DFT results

1. Si-substituted Pbca HfO₂ (antipolar orthorhombic), Si/(all cations) = 6.25%, on a (111) polar-phase template at -1% epitaxial strain, in its own energetically favored orientation, one Hf₃₀Si₂O₆₄ quasirandom configuration: r2SCAN+rVV10 CN_eff(Si) 4.7, mean bond length of silicon atoms 1.765 Å, CN_eff(Hf) 6.8, mean bond length of hafnium atoms 2.126 Å, CN_eff(O) 3.2, mean bond length of oxygen atoms 2.084 Å